| Crystal | Symmetry | Functional | Result |
|---|---|---|---|
| Ni3Cu | R-3m | DFT-r2SCAN | relative change in magnetic moment per unit volumetric strain, (dM/M)/(dV/V) 1.14; bulk modulus under hydrostatic loading 202 GPa |
| Sr2BiF2 | I4/mmm | DFT-r2SCAN | D(E_F) with spin-orbit interaction 0.14 per eV per atom |
| Ag3Au4Zn2 | C2/m | DFT-r2SCAN | DOS at E_F 0.24 per eV per atom |
| LaY4Rh5 | P4/mmm | DFT-r2SCAN | real relative permittivity (n² − k²) at 633 nm -4.3; ε_2 at 633 nm 11 |
| Sc4CTe2Se | P2/m | DFT-r2SCAN | resistivity × MFP, worst axis 53.3 ×10⁻¹⁶ Ω m² |
| MgFeRhO4 | P4122 | r2SCAN+U | shear elastic modulus 71.2 GPa; E-modulus 190 GPa; Poisson ratio 0.34; ρ_calc 5.49 g/cc; bulk modulus under hydrostatic loading 193 GPa; Ranganathan–Ostoja-Starzewski anisotropy index 0.02 |
| Cs3I2F | Cmcm | r2SCAN+rVV10 | mean atomic volume 44.3 A^3/atom |
| Ti2MnPt9 | P4/mmm | DFT-r2SCAN | 11 component of the elastic stiffness tensor in Voigt notation 349 GPa; 12 component of the elastic stiffness tensor in Voigt notation 191 GPa; 13 component of the elastic stiffness tensor in Voigt notation 193 GPa; 33 component of the elastic stiffness tensor in Voigt notation 347 GPa; 44 component of the elastic stiffness tensor in Voigt notation 127 GPa; 66 component of the elastic stiffness tensor in Voigt notation 130 GPa |